With r2SCAN+rVV10, we obtain for a surface Ti atom (bonded to 5 N, and to N of the adsorbate; level with the adsorbate-free surface's top heavy atom; one of 4 alike) beside the adsorbed product of the step Sn(NMe2)4 → Sn(NMe2)3* + NMe2* on bare TiN(100) (coverage 0.86 per nm²) (remark: the product may have lower forms) a shortest bond length Ti-N of 2.09 Å, a longest bond length Ti-N of 2.14 Å and a bond length Ti-N (to the adsorbate) of 2.27 Å.
With r2SCAN+rVV10, we obtain for a Ti atom (in C6H18N3Ti; bonded to 3 N, and to 2 O of the surface) of the adsorbed product of the step O-H* + Ti(NMe2)4 → O-Ti(NMe2)3* + HNMe2 on ZrO₂(-111) (monoclinic, hydroxylated, bridging OH at 4.5 nm⁻²) (coverage 0.75 per nm²) (remark: the product may have lower forms) a shortest bond length Ti-N of 1.94 Å, a longest bond length Ti-N of 2.09 Å, a shortest bond length Ti-O (to the surface) of 1.76 Å, a longest bond length Ti-O (to the surface) of 2.09 Å and a height above the adsorbate-free surface's top heavy atom of 1.1 Å.